Calculated properties

According to r²SCAN, Ti at the (10-13)[1-210] symmetric tilt grain boundary in hcp Ru (substituting for Ru 2.3 Å from the boundary plane, one solute atom per 0.67 nm²) (remark: this method missed its lab check) has a segregation energy from a substitutional site in bulk Ru (negative if bound) of -0.10 eV.